KLi₂(OH)₃ in P2₁/m by r²SCAN+rVV10 -> mean Bader atomic volume of potassium 18.3 Å^3, mean Bader atomic volume of lithium 2.9 Å^3, mean Bader atomic volume of oxygen 17.4 Å^3, mean Bader atomic volume of hydrogen 2.1 Å^3